baddeleyite (zirconia), Zr-site Hf paired with Zr-site Al (HfZr–AlZr), q = -1; r²SCAN; Bader atomic charge at a single O site (distance to defect centre: 1.2 Å): -1.38 e; Bader atomic charge at a single O site (distance to defect centre: 1.3 Å): -1.39 e; Bader atomic charge at a single O site (distance to defect centre: 2.4 Å): -1.30 e; Bader atomic charge at a single O site (distance to defect centre: 2.5 Å): -1.41 e; Bader atomic charge at a single O site (distance to defect centre: 2.6 Å): -1.36 e; Bader atomic charge at a single O site (distance to defect centre: 2.7 Å): -1.39 e
beta-Ga2O3 (space group C2/m), Be on Ga's site next to In on Ga's site, charge -1, on the Ga site with 4 O at 1.84 to 1.87 Å and the Ga site with 6 O at 1.94 to 2.07 Å; r²SCAN; Bader atomic charge at a single O site (distance to defect centre: 1.0 Å): -1.41 e; Bader atomic charge at a single O site (distance to defect centre: 2.0 Å): -1.40 e; q_Bader(O) averaged over 2 atoms 2.5 Å from the defect center: -1.30 e; Bader charge on a single Ga atom at 2.7 Å from the defect centre, the lower of 2 distinct values there: 1.90 e; partial charge q from Bader analysis of one Ga atom 2.7 Å away from the defect center, the higher in signed value of 2 types there: 1.98 e; Bader atomic charge at a single O site (distance to defect centre: 2.9 Å): -1.40 e
bare W(110), O atom (in CO; bonded to C, and to W of the surface) of the adsorbed product of the step Ni(CO)4 → Ni(CO)3* + CO*, coverage 0.88 per nm²; r2SCAN on r2SCAN+rVV10 geometries (remark: the product may have lower forms); initial-state Bader charge of O (no core hole): -1.17 e; Bader atomic charge q(O) in the core-hole final state, hole charge counted: -0.77 e; core-hole-induced increase in the adsorbate's Bader electron count (overestimates CT): 0.90
cubic Y2O3 (space group Ia-3), F on O's site next to Hf on Y's site, charge 0, on the Y site with 6 O at 2.25 to 2.33 Å; r²SCAN; Bader atomic charge at a single O site (distance to defect centre: 4.7 Å): -1.45 e
bare MgO(100), surface O atom (bonded to 5 Mg, and to B of the adsorbate; 0.3 Å above the adsorbate-free surface's top heavy atom) beside reacted B2H6 (rearranged), coverage 0.71 per nm²; r2SCAN on r2SCAN+rVV10 geometries (remark: other products may be lower); initial-state Bader charge of O (no core hole): -1.67 e; Bader atomic charge q(O) in the core-hole final state, hole charge counted: -0.96 e
bare Ir(111), O atom (bonded to N) of intact adsorbed Co(CO)3(NO), coverage 0.98 per nm²; r2SCAN on r2SCAN+rVV10 geometries (remark: at best metastable, as a reacted form is lower); initial-state Bader charge of O (no core hole): -0.46 e
monoclinic hafnium oxide, vacant O site paired with Hf-site La (VO–LaHf), charge -1, on the O site with 3 Hf at 2.04 to 2.14 Å, atom: O with 2 Hf at 1.98 to 2.08 Å and 1 La at 2.24 Å, 2.2 Å from the defect; r²SCAN (remark: the vacancy's electrons may be shared out unevenly); ground-state partial charge on oxygen from Bader analysis: -1.29 e; Bader charge difference Δq of O (defective minus pristine crystal): 0.00 e
bare (0001)-oriented ruthenium surface, O atom (bonded to C; one of 2 alike) of intact adsorbed dicobalt hexacarbonyl tert-butylacetylene, θ = 0.63 nm⁻²; r2SCAN on r2SCAN+rVV10 geometries (remark: partly dissociated, with a bond stretched by over 18%; a charge-transfer final state, so the main line may lie higher); Bader atomic charge q(O) in the core-hole final state, hole charge counted: -0.71 e; core-hole-induced increase in the adsorbate's Bader electron count (overestimates CT): 0.89
m-HfO2(010) between two Mo(110) contacts (5.6 extra O/nm²), added O atom (bonded to 1 Hf at 1.98 Å and 2 Mo at 2.00 to 2.06 Å; 1.5 Å outside the electrode's outer plane) at interstitial O (1.5 Å outside the electrode's outer plane) in a stack; r²SCAN (remark: one small model of the interface); ground-state atoms-in-molecules (AIM) charge on O: -1.20 e
bare InP(110), O atom (bonded to C, and to In of the surface; accepting an H bond from O) of intact adsorbed hexafluoroacetylacetone (enol), coverage 0.68 per nm²; r2SCAN on r2SCAN+rVV10 geometries; initial-state Bader charge of O (no core hole): -1.24 e; Bader atomic charge q(O) in the core-hole final state, hole charge counted: -0.74 e; core-hole-induced increase in the adsorbate's Bader electron count (overestimates CT): 0.33
hafnon (hafnium silicate), vacant Si site paired with O-site F (VSi–FO), q = -3; r²SCAN; Bader atomic charge at a single O site (distance to defect centre: 4.6 Å): -1.51 e
hydroxylated hexagonal La2O3(0001), with 10.0 OH per nm², O atom (in HO2; bonded to H and O, and to La of the surface; donating an H bond to O) of the adsorbed product of the step OH* + H2O2 → OOH* + H2O, coverage 0.83 per nm²; r2SCAN on r2SCAN+rVV10 geometries (remark: one of several forms of this termination; the surface is metastable, as it has a lower form; the product may have lower forms; a little less sure, as it converged slowly); Bader atomic charge q(O) in the core-hole final state, hole charge counted: -0.46 e; core-hole-induced increase in the adsorbate's Bader electron count (overestimates CT): 0.35